At the r2SCAN ΔSCF on r2SCAN+rVV10 geometries level, a surface Ru atom (bonded to 9 Ru, and to N of the adsorbate; 0.1 Å above the adsorbate-free surface's top heavy atom; one of 2 alike) beside intact adsorbed Ti(NMe2)4 on pristine Ru(0001) (surface concentration Γ = 0.99 nm⁻²) (remark: its lab check passed, but had no case like this) shows a Ru 3d5/2 core-level binding energy relative to EF (calibrated against one experimental peak) of 279.82 eV, a Ru 3d5/2 CLS relative to the substrate component of -0.17 eV, a Ru 3d5/2 CLS in the initial-state approximation, relative to the substrate peak of -0.18 eV and a screening component of the substrate-referenced ruthenium 3d5/2 binding-energy shift of 0.01 eV.
According to r2SCAN ΔSCF on r2SCAN+rVV10 geometries, a surface Ru atom (bonded to 6 Al and 4 Ru, and to Cl and Nb of the adsorbate; 0.2 Å above the adsorbate-free surface's top heavy atom) beside reacted NbCl5 (split into Cl3Nb (on Al and Ru) and 2 × Cl (on Al and Ru)) on bare RuAl(110) (coverage 1.00 per nm²) (remark: its lab check passed, but had no case like this; its calibration, in a metal, may not carry over; other products may be lower) has a Ru 3d5/2 core-level binding energy relative to EF (calibrated against one experimental peak) of 279.01 eV.